Simulation summary

schreibersite (Fe2NiP), (110) surface, slab thickness = 12.5 Å by r²SCAN => work function 4.56 eV
Ge2NbSi2W (#12), (100) surface, slab thickness = 16.3 Å by optB88-vdW => work function 4.39 eV
O5RuW (#51), (100) surface, slab thickness = 3.8 Å by HSE (remark: doubtful: the k-mesh, or the interpolation on it, may be too coarse) => work function 4.80 eV
Al5NiRu4 (#123), (101) surface, slab thickness = 11.7 Å by r²SCAN => work function 3.81 eV